rhombohedral ScSnS₃ (R3̄), temperature: 300, carriers: holes, doping: 19 by r2SCAN's bands with HSE06's correction to the gap (without spin-orbit coupling) -> calculated energy gap Eg of the underlying band structure 1.19 eV
GeSi15C16 (P-42m), temperature: 300, carriers: electrons, doping: 19 by r2SCAN's bands with HSE06's correction to the gap (without spin-orbit coupling) -> calculated energy gap Eg of the underlying band structure 2.25 eV